When H$_{i}$–Ti$_{Hf}$ in hafnium(IV) oxide (HfO$_{2}$) (space group Pca2$_{1}$) (charge +2, spin 1/2, about C1 symmetry, nucleus: H with 1 O at 0.97 Å, 1 Ti at 2.33 Å and 1 Hf at 2.48 Å, part of the defect, 3.38 Å from the atom with the most spin) is calculated with PBEsol on HSE06 geometries (remark: the electron may be partly the host's own), the isotropic hyperfine constant a of the ¹H nucleus is -0.22 MHz, the electron–nuclear dipolar coupling A$_{dip}$ of ¹H (A∥ = A$_{iso}$ + 2A_dip) is 1.53 MHz and the site spin magnetisation (Voronoi-cell integration) is 0.000 electrons.